| formula | case | method | shortest Ti(adsorbate)-O(surface) bond length [Å] | shortest O(adsorbate)-Ga(surface) bond length [Å] | min. d(H···O), H-bond with surface O-H as the donor [Å] | maximum adsorption-induced Ti–O bond length change [Å] | maximum adsorption-induced C–O bond length change [Å] |
|---|---|---|---|---|---|---|---|
| Ti(OiPr)4 adsorbed on hydroxylated β-Ga2O3(010), with 5.8 terminal OH and 5.8 bridging OH per nm² | adsorbed as the whole molecule, 0.49 per square nanometre | r²SCAN+rVV10 | 2.08 | 2.03 | 1.75 | 0.195 | 0.027 |